Computed values

crystal	system	theory	remark	E_rel of the parent bulk at equal strain (ref. unstrained bulk m-phase, P21/c) [meV per cation]
a free-standing (011) film of 8 cation layers cut from polar orthorhombic (Pca21) Hf0.5Zr0.5O2	polar axis c, Hf and Zr in alternate planes, at +1.5% biaxial strain, bare, faces named by its polarization as cut	r2SCAN on r2SCAN+rVV10 geometries	not checked against measurements	65.7
Pca2_1 ZrO2 (001) slab in vacuum (6 cation layers)	polar axis c, at -3% biaxial strain, bare, faces named by its polarization as cut	LDA on r2SCAN+rVV10 geometries	not checked against measurements	74.6
t-HfO2 (100) slab in vacuum (P42/nmc, 8 cation layers)	indexed on a 3.6 × 3.6 × 5.2 Å cell, at -1.5% biaxial strain, bare	r2SCAN+rVV10	not checked against measurements	143.3